Task: estimate the BEEF-vdW result for Pd substituting for Cu (14-fold site) in Cu17In2 (R-3m) (1 in 34).
Answer: near-Fermi-level density of states (DOS, window half-width ≈ 0.4 eV) 0.332 states/eV per atom

Q: What does r2SCAN give for the neutral point defect Vac(O) (site 4 of 4) in Ir2O8TiW (Cmm2, No. 35) (24 atoms per supercell)?
A: The near-Fermi-level density of states (DOS, window half-width ≈ 0.4 eV) is 0.061 states/eV per atom.

Q: What does PBEsol give for the point defect N(C) (next to 6 Nb) in AsCNbTi (P-3m1, No. 164) (site fraction 1/8)?
A: The near-Fermi-level density of states (DOS, window half-width ≈ 0.4 eV) is 0.294 states/eV per atom.

Q: What does r2SCAN give for the neutral point defect Vac(Al) (next to 10 Al and 2 Ti) in Al6Ti (C2/m, No. 12) (56 atoms per supercell)?
A: The near-Fermi-level density of states (DOS, window half-width ≈ 0.4 eV) is 0.594 states/eV per atom.

Q: What does BEEF-vdW give for a neutral Al interstitial in YSc2AlC (P4/mmm) (30-atom cell)?
A: The near-Fermi-level density of states (DOS, window half-width ≈ 0.4 eV) is 0.415 states/eV per atom.

Task: estimate the LDA result for Pt substituting for Ti in L12 TiPd3 (Pm-3m) (1 in 8) (remark: doubtful: the average over energy may be far from the value at the Fermi level itself, and can even change the other way).
Answer: near-Fermi-level density of states (DOS, window half-width ≈ 0.4 eV) 0.558 states/eV per atom

Task: estimate the SCAN+rVV10 result for Cu3Ni (C2/m, No. 12).
Answer: near-Fermi-level density of states (DOS, window half-width ≈ 0.4 eV) 0.478 states/eV per atom

Task: estimate the r2SCAN result for the neutral point defect Vac(Ag) in AgIn3Ti4 (I4/mmm, No. 139) (32 atoms per supercell).
Answer: near-Fermi-level density of states (DOS, window half-width ≈ 0.4 eV) 0.989 states/eV per atom

Q: What does r2SCAN give for CN2Ti6 (P42/mnm, No. 136)?
A: The near-Fermi-level density of states (DOS, window half-width ≈ 0.4 eV) is 0.504 states/eV per atom.

Task: estimate the r2SCAN result for As6Bi2Sn3 (Cm, No. 8) (remark: doubtful: this method may have relaxed the cell to another structure than the given one).
Answer: near-Fermi-level density of states (DOS, window half-width ≈ 0.4 eV) 0.236 states/eV per atom

Q: What does optB88-vdW give for Pt2Ta (I4/mmm, No. 139)?
A: The near-Fermi-level density of states (DOS, window half-width ≈ 0.4 eV) is 0.397 states/eV per atom.

Q: What does PBEsol give for Pd2Se3 (R-3c)?
A: The near-Fermi-level density of states (DOS, window half-width ≈ 0.4 eV) is 0.498 states/eV per atom.

Task: estimate the r2SCAN+rVV10 result for the point defect Cu(Cr) in CrO2Sn (P63/mmc, No. 194) (site fraction 1/8) (remark: doubtful: the run may have ended in a false, metastable or unconverged electronic or spin state).
Answer: near-Fermi-level density of states (DOS, window half-width ≈ 0.4 eV) 0.186 states/eV per atom, spin polarization ratio near the Fermi energy -19.99 % and net μ_spin per cell 21.68 μB

Q: What does HSEsol+SOC give for RhSrZn (Pnma, No. 62)?
A: The near-Fermi-level density of states (DOS, window half-width ≈ 0.4 eV) is 0.364 states/eV per atom.

Task: estimate the PBEsol result for the neutral point defect Vac(Hf) in GeHfTi (P4/nmm, No. 129) (24 atoms per supercell).
Answer: near-Fermi-level density of states (DOS, window half-width ≈ 0.4 eV) 0.884 states/eV per atom

Q: What does r2SCAN give for the neutral point defect Vac(La) (next to 5 Ge and 2 Pd) in Ge3La3Pd (Imm2, No. 44) (35 atoms per supercell)?
A: The near-Fermi-level density of states (DOS, window half-width ≈ 0.4 eV) is 0.646 states/eV per atom.

Q: What does HSE06 give for the point defect Ge(Bi) (8-fold site) in Bi3CuHf2 (P-4m2, No. 115) (site fraction 1/12)?
A: The near-Fermi-level density of states (DOS, window half-width ≈ 0.4 eV) is 0.425 states/eV per atom.

Q: What does LDA give for AlAsB3N3 (Pm, No. 6)?
A: The near-Fermi-level density of states (DOS, window half-width ≈ 0.4 eV) is 0.153 states/eV per atom.

Task: estimate the optB86b-vdW result for the neutral point defect Vac(Ni) (site 3 of 3) in Al6Ni5Pt (Pmmm, No. 47) (24 atoms per supercell).
Answer: near-Fermi-level density of states (DOS, window half-width ≈ 0.4 eV) 0.396 states/eV per atom

Task: estimate the r2SCAN result for BaPt4Pd8 (C2/m).
Answer: near-Fermi-level density of states (DOS, window half-width ≈ 0.4 eV) 1.141 states/eV per atom

Q: What does r2SCAN give for Ni substituting for Ru in Sr2RuNbO6 (Fm-3m) (1 in 4)?
A: The near-Fermi-level density of states (DOS, window half-width ≈ 0.4 eV) is 0.269 states/eV per atom, the spin polarization ratio near the Fermi energy is -59.39 %, the net μ_spin per cell is 3.4 μB and the highest spin moment of any atom is 0.902 μB.

Q: What does optB88-vdW give for the point defect Ta(Nb) in Nb3Ru (Pm-3n, No. 223) (site fraction 1/24)?
A: The near-Fermi-level density of states (DOS, window half-width ≈ 0.4 eV) is 0.804 states/eV per atom.

Task: estimate the r2SCAN+SOC result for Pb substituting for Co in VCo3 (Pm-3m) (1 in 24).
Answer: near-Fermi-level density of states (DOS, window half-width ≈ 0.4 eV) 0.819 states/eV per atom

Task: estimate the PBEsol result for GaNRuSr2 (P4/mmm, No. 123).
Answer: near-Fermi-level density of states (DOS, window half-width ≈ 0.4 eV) 0.484 states/eV per atom

Q: What does r2SCAN+SOC give for the neutral point defect Va(W) in Si6TiVW (P2, No. 3) (36 atoms per supercell)?
A: The near-Fermi-level density of states (DOS, window half-width ≈ 0.4 eV) is 0.333 states/eV per atom.

Task: estimate the r2SCAN result for the point defect B(C) (site 3 of 3) in C3NbTaW2 (R3m, No. 160) (site fraction 1/12).
Answer: near-Fermi-level density of states (DOS, window half-width ≈ 0.4 eV) 0.409 states/eV per atom

Task: estimate the HISS result for the point defect Ni(Al) (site 2 of 3) in Al4La2Pd3Pt (P-4m2, No. 115) (site fraction 1/16).
Answer: near-Fermi-level density of states (DOS, window half-width ≈ 0.4 eV) 0.560 states/eV per atom

Q: What does HSE06 give for the neutral point defect Vac(Al) in Al2CuNb (P4/mmm, No. 123) (32 atoms per supercell)?
A: The near-Fermi-level density of states (DOS, window half-width ≈ 0.4 eV) is 0.263 states/eV per atom.

Q: What does HSE06 give for SbZr (Cmcm, No. 63)?
A: The near-Fermi-level density of states (DOS, window half-width ≈ 0.4 eV) is 0.465 states/eV per atom.

Q: What does r2SCAN give for ScIr2In (Fm-3m) (remark: doubtful: the average over energy may be far from the value at the Fermi level itself, and can even change the other way)?
A: The near-Fermi-level density of states (DOS, window half-width ≈ 0.4 eV) is 0.301 states/eV per atom.

Task: estimate the HSE06 result for Al3AsN2 (I-4m2, No. 119) (-0.75% biaxial strain in the (001) plane, indexed on the ordered cell).
Answer: near-Fermi-level density of states (DOS, window half-width ≈ 0.4 eV) 0.049 states/eV per atom

Task: estimate the HSE06 result for the point defect Sr(In) (site 1 of 3) in In2Pt3 (P63/mmc, No. 194) (site fraction 1/16).
Answer: near-Fermi-level density of states (DOS, window half-width ≈ 0.4 eV) 0.185 states/eV per atom